First-principles data

r²SCAN gives CaZn26OS26 (P1) a magnetic moment of 0.0 μ_B/atom. r²SCAN gives Hf2N (P-3m1) a magnetic moment of 0.0 μ_B/atom. r²SCAN gives AcAg (Pm-3m) a magnetic moment of 0.0 μ_B/atom. GGA-PBE predicts that AlReO4 (C2/m) has a magnetic moment of 0.0 μ_B/atom. r²SCAN gives La2Os2Br (P-6m2) (remark: the magnetic order is undecided) a magnetic moment of 0.0 μ_B/atom. r²SCAN gives Ba5Nb2O10 (C2221) a magnetic moment of 0.0 μ_B/atom. r²SCAN predicts that ordered K0.2Na0.8Cl (R-3m) has a magnetic moment of 0.0 μ_B/atom. r²SCAN gives Li6Al2TiO8 (P-1) a magnetic moment of 0.0 μ_B/atom. r²SCAN predicts that CaZrTeO6 (P312) has a magnetic moment of 0.0 μ_B/atom. r²SCAN+rVV10 predicts that Ta7Mo2Sb (P4/nmm) has a magnetic moment of 0.0 μ_B/atom. r²SCAN+rVV10 gives moncheite (platinum ditelluride) a magnetic moment of 0.0 μ_B/atom. r²SCAN+rVV10 gives MgHF (Pmn21) a magnetic moment of 0.0 μ_B/atom. r²SCAN predicts that perovskite potassium trifluoromagnesate (Pm-3m) has a magnetic moment of 0.0 μ_B/atom. r²SCAN gives Lu2Ni2O7 (Fd-3m) a magnetic moment of 0.0 μ_B/atom. r²SCAN predicts that Nd3Sc4Mg13 (P4mm) (remark: 4f moments left out; the magnetic order is undecided) has a magnetic moment of 0.1 μ_B/atom. r²SCAN gives alpha-PbSnF4 (P4/nmm) a magnetic moment of 0.0 μ_B/atom. HSE06+D3 predicts that NaSnN (P63mc) has a magnetic moment of 0.0 μ_B/atom. GGA-PBEsol gives YTa5Ru4 (P4/mmm) a magnetic moment of 0.0 μ_B/atom. r²SCAN+rVV10 predicts that CsPb2Cl9 (P63/mmc) has a magnetic moment of 0.0 μ_B/atom. r²SCAN gives YTiO3I (C2/m) a magnetic moment of 0.0 μ_B/atom. r²SCAN gives triclinic dimagnesium diborate a magnetic moment of 0.0 μ_B/atom. r²SCAN predicts that Li2MgIr (F-43m) has a magnetic moment of 0.0 μ_B/atom. r²SCAN gives Tc2Al2GeSi (Pc) a magnetic moment of 0.0 μ_B/atom. r²SCAN+rVV10 gives Sr3La5In8 (Pm-3m) a magnetic moment of 0.1 μ_B/atom. r²SCAN gives Ba5Cd4Zn6O15 (C2/m) a magnetic moment of 0.0 μ_B/atom. r²SCAN gives BaThPt2 (Pmmn) a magnetic moment of 0.0 μ_B/atom. r²SCAN predicts that HfMoO2(PO4)2 (P4/n) has a magnetic moment of 0.0 μ_B/atom. r²SCAN+rVV10 predicts that Cs2CaMgCl6 (Fm-3m) has a magnetic moment of 0.0 μ_B/atom. r²SCAN predicts that YMgGeI (P3m1) has a magnetic moment of 0.0 μ_B/atom. r²SCAN+rVV10 gives SrPbTeO6 (P312) a magnetic moment of 0.0 μ_B/atom. r²SCAN gives Hf2Hg2O (P-3m1) a magnetic moment of 0.0 μ_B/atom. GGA-PBE gives MgCuGe (P4/nmm) a magnetic moment of 0.0 μ_B/atom.